| Compound | Symmetry | Case | Theory | Remark | Calculated E_gap [eV] | observed |
|---|---|---|---|---|---|---|
| Al2GeSiO7 | Cm, No. 8 | (001) plane strained biaxially by -2.25%, remaining dimensions unchanged | DFT (LDA) | - | 3.86 | - |
| Ge2As2Te5 | P-3m1 | -1% uniaxial strain along [11-20] | HSE06@PBE | doubtful: the step to a band edge, which was taken from another method's bands, may not hold here | 0.49 | - |
| cubic lanthanum aluminate | - | (111) plane strained biaxially by +2%, remaining dimensions unchanged | GW (G₀W₀@PBEsol) | - | 4.67 | unstrained LaAlO3 (amorphous): band gap 5.6 eV |
| Al2GaP2As | P3m1, No. 156 | uniaxially strained by +1% along [11-20] | DFT-PBEsol | - | 1.07 | - |
| GaAlSb2 | P-4m2, No. 115 | - | HSE06@PBE | - | 0.87 | - |
| BaSnRu2O6 | Imm2 | - | HSEsol | - | 0.00 | - |
| Ba2HfPbO6 | P4/mmm, No. 123 | uniaxially strained by +2.4% along [001] | DFT-PBEsol | - | 0.00 | - |
| GaP | F-43m | on the lattice of GaAs | hybrid DFT (HSE06) | - | 1.39 | GaP (F-43m): band gap 2.3 eV (p-type) |